formula	case	functional	energy of the slab's lowest unoccupied state relative to the vacuum level after reaction and removal of any gas-phase product [eV]
hydroxylated α-cristobalite SiO2(101) (single silanols, 4.9 OH/nm²)	reaction O-In(acac)2* + H2O → O-In(OH)(acac)* + Hacac (co-reactant's ligand exchange; following O-H* + In(acac)3 → O-In(acac)2* + Hacac; the grafted In is bonded to one O and one OH of the surface), 1.63 nm² cell	HSE06-D3(BJ)//r2SCAN+rVV10	-2.30